Within LAK on r²SCAN geometries, In-doped cubic ZnS (F-43m) with 1.56% of the Zn sites substituted (4.0×10²⁰ cm⁻³) (periodic neutral impurities, r2SCAN lattice of the undoped host, spin-orbit coupling neglected) (remark: not checked against measurements) is found to have a theoretical mean energy of the majority-spin In s level in the gap (above the valence band edge) of 2.71 eV, a theoretical bottom of the majority-spin In s level in the gap (above the valence band edge) of 2.56 eV, a theoretical top of the majority-spin In s level in the gap (above the valence band edge) of 2.74 eV, a filling of the majority-spin In s level in the gap of 100 % and a share on In of the majority-spin In s level in the gap of 43 %.
The Co_Ti defect in tetragonal SrTiO3 in I4/mcm, tetragonal (total spin moment of 1 μB in the 0 charge state and 2 μB in the -1 charge state, with a metastable structure in the -1 charge state) was studied in DD-r²SCAN (remark: the spin is unsure; a lower electronic state was found; depends on the cell's size; may include a distortion of the host itself; from an extrapolated curve; such barriers missed their lab check, and real ones can be far lower), where its classical capture barrier from the configuration-coordinate curves (electron capture at charge 0) equals 0.29 eV.
Within PBEsol ΔSCF on r²SCAN+rVV10 geometries, a surface N atom (bonded to 2 Ta, and to Si of the adsorbate; 0.9 Å above the adsorbate-free surface's top heavy atom) beside reacted SiH3 (split into SiH (on N and Ta) and 2 × H (on Ta)) on uncovered, distorted (100) face of TaN in its cubic phase (surface concentration Γ = 0.65 nm⁻²) (remark: its lab check passed, but had no case like this; the thin slab distorts; the surface is metastable, as it has a lower form; the slab is probably too thin, so it may be 0.4 eV off; other products may be lower) is found to have a core-level N 1s binding energy (from the Fermi level, calibrated to one measured line) of 396.70 eV and a core-level N 1s binding-energy shift (relative to the substrate's own line) of -1.93 eV.
Within PBEsol ΔSCF on r²SCAN+rVV10 geometries, an N atom (in a molecule with no bond to the surface; bonded to 2 C and Hf; accepting an H bond from O; one of 4 alike) of intact adsorbed Hf(NEtMe)4 on hydroxylated α-Al2O3(0001) slab carrying 15.3 bridging OH groups per square nanometer of surface (surface concentration Γ = 0.73 nm⁻²) (remark: its lab check passed, but had no case like this) is found to have a core-level N 1s binding energy (from the vacuum level of the adsorbate-free surface, calibrated to one measured line) of 402.39 eV.
Within r²SCAN+rVV10 on rev-vdW-DF2 geometries, an ordered monolayer of the amine C4H11N (R-NH2 → RNH2*, R = butyl) on adsorbate-free Re(0001) surface (remark: this kind of calculation missed its lab check) is found to have a packing density with the lowest energy per molecule (out of 3.81, 4.36 and 5.08) of 3.81 molecules/nm².
The V_N–S complex in trigonal N1 Ta2 in P-31m, trigonal (ground-state N site, CN of S = 6 Ta, including the cost of creating the vacancy, S delivered from H2S with H2 evolved, N to its elemental state) was studied in PBEsol on rescaled r²SCAN geometries (remark: not checked against measurements), where its solution energy (without zero-point energy) equals 3.62 eV and its solution energy (with zero-point energy from r2SCAN) equals 3.57 eV.
The reaction As-Se + HF → As-F + H-Se of one molecule with one As-Se bond in amorphous phase of As2Se3 (attack on As bonded to 3 Se, cleaving one typical 2.4 Å bond to Se that bridges 2 As at 106°) was studied in PBE0-D3(BJ) on r²SCAN+rVV10 geometries (remark: not checked against measurements; a learned potential made the glass), where its energy of the molecule beside the bond before it reacts (relative to the free gas and the empty glass) equals -0.25 eV.
Within r²SCAN on r²SCAN+rVV10 geometries, intact adsorbed NH2 on bare Cu(100) slab (surface concentration Γ = 0.99 nm⁻²) is found to have a work function with the adsorbate of 4.30 eV.
Within r²SCAN molecular dynamics, the recoil ejection of Al from the surface of NiAl (110) (bare starting surface, added chlorine coverage 4.3 nm⁻²) (kick along the outward normal to the Al atom, which has 6 Al-Ni, 4 Al-Al and 1 Al-Cl bonds to the surface and lies 1.92 Å below the highest atom, 0.92 nm² cell at 0 K) (remark: not checked against measurements; it probably has to squeeze past another atom; a weaker kick sends it skimming sideways, and might free it in the end) is found to have a threshold recoil energy of 9.04 eV and a ratio of the threshold recoil energy to the frozen-atom removal energy of 1.55.
The etch step *Zn + *OH + HF(g) + HF(g) → *Zn-F + HF(g) + H2O(g) (HF turning OH into H2O, with a second HF as the proton's relay) on hydroxylated wurtzite ZnO(10-10), with 3.0 terminal OH, 3.0 bridging OH and 3.0 H2O per nm² (1.34 nm² cell) was studied in RPBE//r²SCAN+rVV10 (remark: not checked against measurements), where its co-adsorption energy of both molecules before reaction (negative if bound) equals -0.39 eV, its reaction energy (from the separated reactants to the separated products) equals -0.39 eV, its reaction energy (from the separated reactants to the adsorbed products, before desorption) equals -1.05 eV and its desorption energy of both gaseous products equals 0.66 eV.
Within r²SCAN on r²SCAN+rVV10 geometries, free-standing rs-MgO(100) (bulk space group Fm-3m, thickness of 8 cation layers) (2×2 supercell, 4 HF adsorbed on each surface per 35 Å² cell) (remark: not checked against measurements) is found to have a surface energy (mean of both faces, relative to the crystal and free HF at 0 K) of -2.0 J/m2, an energy relative to the bulk rock salt (Fm-3m) phase and free HF at 0 K of -272.0 meV per cation and an energy change from the bare film (per HF taken up, negative if favorable) of -1.688 eV.
Within LAK on r²SCAN geometries, an O atom (bonded to 1 In and 2 Ga; 2.84 Å from the defect) (the lower in coupling of 2 such) at an O vacancy holding two H (charge 0; as two H on metals; the missing O was bonded to 1 In and 2 Ga; nearest metals Ga at 1.8 Å, In at 2.2 Å, Ga at 2.4 Å, Ga at 3.4 Å and Ga at 3.8 Å) in amorphous oxide with a metal composition of In:Ga:Zn = 2:3:1 (remark: such values missed their lab check; a learned potential made the glass) is found to have a quadrupole coupling C_Q of ¹⁷O of 4.11 MHz.
Hf_In–Zn_In in bixbyite In2O3 (charge +1, spin 1/2, on the In site with 6 O at a mean 2.19 Å and the In site with 6 O at a mean 2.19 Å, about C1 symmetry, nucleus: In with 6 O at 2.12 to 2.43 Å, 2.43 Å from the atom with the most spin) was studied in hybrid DFT (HSE06) (remark: a lower, rearranged state exists; the isotropic part lacks core polarization), where its principal ¹¹⁵In hyperfine value (smallest in size) equals -178 MHz, its principal ¹¹⁵In hyperfine value (middle in size) equals -183 MHz and its principal ¹¹⁵In hyperfine value (largest in size) equals -185 MHz.
An ordered substitutional alloy with Bi occupying 1/8 of the N sites in Al1 N1 in P63mc, hexagonal (wurtzite phase, neutral Al8N7Bi cell with P3m1 symmetry, sheared on the (10-10) plane in the [-12-10] direction, all other stresses relaxed to zero) was studied in DFT (r2SCAN), where its distance between the Al-N neighbours that the load stretches most (at 0% shear strain) equals 2.006 Å, its distance between the Al-N neighbours that the load stretches most (at 1.4% shear strain) equals 2.014 Å, its distance between the Al-N neighbours that the load stretches most (at 3.5% shear strain) equals 2.027 Å, its distance between the Al-N neighbours that the load stretches most (at 7% shear strain) equals 2.053 Å, its distance between the Al-N neighbours that the load stretches most (at 10.5% shear strain) equals 2.092 Å and its distance between the Al-N neighbours that the load stretches most (at 12.2% shear strain) equals 2.118 Å.
Within r²SCAN+rVV10, a shorted capacitor of polar (Pca21) Hf0.5Zr0.5O2 (001) between Ti-ended TiN(111) electrodes (8 cation planes thick, ordered alloy, rock-salt TiN strained to fit the film, abrupt single-domain model, polarization counted from cubic fluorite, polarized from bottom to top, with one O vacancy between cation planes 5 and 6 from the bottom, on a site that is threefold in the bulk, one per 79 Å², neutral cell, planes counted from the interface that the polarization points away from) (remark: not checked against measurements; the film became distorted at an interface) is found to have a mean cation Bader charge in cation plane 7 of 2.54 e and a mean cation Bader charge in cation plane 8 of 1.96 e.
Interstitial Zn (Zn_i) diffusion in hexagonal B2 Zr1 in P6/mmm, hexagonal was studied in optB86b-vdW on r²SCAN geometries (remark: not checked against measurements; may not be converged with the cell's size), where its solution energy at the highest saddle (against bulk Zn) equals 10.81 eV.
Within HISS, the V_Ca defect in α-CaF2 (total spin moment of 0 μB in the 0 charge state and 1 μB in the -1 charge state) (remark: a lower electronic state was found; such values missed their lab check) is found to have a vertical emission energy if radiative (electron capture at charge 0) of 2.23 eV and a vertical photoionization energy (hole release from charge 0) of 8.37 eV.
Within collision-limit rate theory on PW6B95-D3(BJ)//ωB97X-D3(BJ), the gas-phase ligand exchange Sc(C2H5)Br2 + Zn(C2H5)2 → Sc(C2H5)2Br + Zn(C2H5)Br (remark: not checked against measurements; no saddle was found, and the real rate may be far lower) is found to have a log10 of an upper bound on the rate constant in cm³ molecule⁻¹ s⁻¹ (100 °C, high-pressure limit) of -16.4, a log10 of an upper bound on the rate constant in cm³ molecule⁻¹ s⁻¹ (200 °C, high-pressure limit) of -15.0, a log10 of an upper bound on the rate constant in cm³ molecule⁻¹ s⁻¹ (300 °C, high-pressure limit) of -14.0 and a log10 of an upper bound on the rate constant in cm³ molecule⁻¹ s⁻¹ (400 °C, high-pressure limit) of -13.4.
Within HSE06 ΔSCF, an added F atom (bonded to 1 Si at 1.61 Å; 1.0 Å into the amorphous SiO2 from the Si0.5Ge0.5/SiO2 interface at the channel's upper face) at a Si dangling bond (backed by two Si and one Ge) with added F (charge 0; 0.2 Å into the amorphous SiO2 from the Si0.5Ge0.5/SiO2 interface at the channel's upper face) in a stack of HfO2/SiO2 on Si0.5Ge0.5(001) strained to Si (remark: atoms' shifts narrowly missed their lab check; one small model of the interface; the alloy is an ordered stand-in) is found to have a core-level F 1s binding energy (from the valence band maximum of Si0.5Ge0.5, calibrated to one measured line) of 685.44 eV.
Within HSE06 on r²SCAN geometries, an O atom (bonded to 1 In, 1 Ga and 2 Zn; 3.21 Å from the defect) at interstitial H (charge -1; as a hydroxyl; nearest metals Zn at 2.5 Å, Zn at 2.5 Å, In at 2.7 Å, Zn at 2.7 Å and Zn at 2.8 Å) in amorphous oxide with a metal composition of In:Ga:Zn = 1:1:4 (remark: such values missed their lab check; a learned potential made the glass; metals trap two of the electrons, and in HSE06 such forms are almost never as stable as charge +1; includes a lasting rearrangement of the glass; the sign means little, as η is near 1) is found to have a quadrupole coupling C_Q of ¹⁷O of 2.35 MHz.
Within harmonic transition-state theory on r²SCAN+rVV10//rev-vdW-DF2, Al(CH3)3* → Al(CH3)2* + CH3* on Al-terminated Ni2Al3(10-11) (remark: the same calculation in rev-vdW-DF2 missed its lab check on barriers; the saddle has no imaginary mode on a rigid slab) is found to have a log10 of the forward rate constant in s⁻¹ (200 °C) of 12.5, a log10 of the forward rate constant in s⁻¹ (300 °C) of 12.5, a log10 of the forward rate constant in s⁻¹ (400 °C) of 12.5, a log10 of the backward rate constant in s⁻¹ (300 °C, per site at unit coverages) of 6.6 and a log10 of the reaction probability per collision from the gas (300 °C) of 0.0.
Within rev-vdW-DF2//r²SCAN+rVV10, the reaction CCTBA → CO* + C11H10Co2O5* (dissociative adsorption) on clean (111) surface of Ir (1.02 nm² supercell) (remark: not checked against measurements) is found to have an adsorption energy before reaction (negative if bound) of -0.58 eV and a reaction energy (from the separated reactants to the product) of -2.87 eV.
Within LDA + Kubo-Greenwood on PBEsol geometries, Ru48Al12O40 in the amorphous state (quenched from the melt, no thermal motion) (remark: the same calculation in r2SCAN missed its lab check on glasses; the true value may be far higher, owing to localization; its elements have begun to separate, so it may depend on the cell's size; a learned potential made the glass) is found to have a residual resistivity of 289 μΩ cm.
a single nitrogen atom on a suspended single-layer 1H-WS2 membrane with one sulfur atom missing from its upper side (where it ends up when dropped from above) was studied in RPBE-D3(0) on r²SCAN+rVV10 geometries, where its net spin moment equals 1 μB.
Within r²SCAN+rVV10 on r²SCAN geometries, the recoil ejection of WO from the surface of bare monoclinic WO3(001) (kick along the outward normal to the group WO as a whole, which has 5 W-O bonds to the surface and whose W lies 1.65 Å below the highest atom, 1.08 nm² cell at 0 K) (remark: not checked against measurements) is found to have a frozen-atom removal energy (to take neutral WO far away with every atom frozen) of 19.85 eV.
Hf_La–V_La in A-La2O3 (charge -3, spin 1/2, about C1 symmetry, nucleus: La with 7 O at 2.32 to 2.76 Å, 6.77 Å from the atom with the most spin) was studied in hybrid DFT (HSE06) (remark: not fully relaxed; probably depends on the cell's size), where its net spin on the atom (in its Voronoi cell) equals 0.005 electrons, its net d spin on the atom (in its PAW sphere) equals 0.003 electrons and its net f spin on the atom (in its PAW sphere) equals 0.002 electrons.
An ordered monolayer of the thiol C11H25NS (R-SH → RS* + ½ H2, R = 11-aminoundecyl) on adsorbate-free Al(111) surface (packing density 4.84 molecules/nm², 1 per supercell) was studied in optB88-vdW on rev-vdW-DF2 geometries (remark: not checked against measurements; a thicker slab binds a little more weakly), where its reaction energy per molecule (from the uncoated surface and the gas, negative if favourable) equals -2.55 eV.
The band of the rock of CH3 bonded to Si (the highest in wavenumber of 3 such; 3 modes per cell) at the reacting site after the step N-H* + SiMe3(NMe2) → N-SiMe3* + HNMe2 on 2×1-reconstructed (100) face of silicon with each row consisting of identically oriented NH2–Si–Si–H dimers (1.2 nm² surface cell) was studied in r²SCAN+rVV10 (remark: not checked against measurements; the product may have lower forms), where its infrared intensity (per cell, field normal to the surface) equals 43 km/mol.
An N vacancy (charge -1; 2.3 Å into the amorphous Si3N4 from the interface at the N face (000-1) of Al0.25Ga0.75N; nearest its centre are H at 1.2 Å, N at 1.8 Å and Si at 2.0 Å) in a stack of Al0.25Ga0.75N with Si3N4 films on its polar faces was studied in PBEsol on HSE06 geometries (remark: atoms' shifts narrowly missed their lab check; one small model of the interface; includes a wider rearrangement of the stack; a bond of the stack has broken; a lower structure may be missing), where its initial-state Si 2p binding-energy shift caused by the defect (one atom 2.5 Å from the defect's centre) equals -1.06 eV and its initial-state N 1s binding-energy shift caused by the defect (one atom 2.6 Å from the defect's centre, the lower in value of 2 sorts there) equals -0.21 eV.
Within r²SCAN-D4/SMD//B3LYP-D4, the cleavage of the Zr–O bond of the zirconium silicate cluster model Zr(OSiH3)2(OH)-OSiH3 by HF2⁻ in water (3 additional explicit H₂O, etchant at 1 mol L⁻¹, path starting with binding of the new group at the metal center) (remark: this method missed its lab check; includes the metal's uptake of water; the metal may hold too few waters; forms with a further bridge, which can be much lower, were left out) is found to have a Gibbs energy of the reactant complex relative to the separated reactants (25 °C) of -42.4 kJ/mol, a Gibbs energy of the first transition state relative to the separated reactants (Zr-F forms and Zr-O breaks, 25 °C) of 6.1 kJ/mol, a Gibbs energy of the first intermediate relative to the separated reactants (with the bond whole and a new group other than water on the metal, 25 °C) of -75.1 kJ/mol, a Gibbs energy of the second transition state relative to the separated reactants (Zr-F forms and Zr-O breaks, 25 °C) of -35.1 kJ/mol, a Gibbs energy of the second intermediate relative to the separated reactants (with the bond whole and a new group other than water on the metal, 25 °C) of -100.1 kJ/mol and a Gibbs energy of the third transition state relative to the separated reactants (H transfer, 25 °C) of -72.0 kJ/mol.
Ti substituting for Mo at the coincidence interface of tetragonal MoSi2(110) with β-Si3N4(0001) (substituting on the most open Mo site, one solute atom per 0.53 nm², matched at 3:1 surface cells, rotated by 29.9°, Si3N4 strained by 3.1% and 2.8%) was studied in DFT (r2SCAN) (remark: not checked against measurements; an idealized interface, with no sites tried inside the Si3N4), where its segregation energy from a substitutional site in bulk MoSi2 (negative if bound) equals -0.13 eV.
the aqueous cleavage of the Si-Si bond of SiF3-SiH2CH3 (a cluster model of carbon-doped silicon) by OH⁻ (3 further explicit waters, etchant at 1 mol/L, associative path) was studied in PBE0-D3(BJ)/SMD//B3LYP-D4 (remark: this method missed its lab check), where its Gibbs energy barrier at 25 °C (largest rise from the reactants or any minimum reached first) equals 94.4 kJ/mol and its log10 of the Eyring rate per bond in s⁻¹ (25 °C, 1 mol/L of etchant) equals -3.7.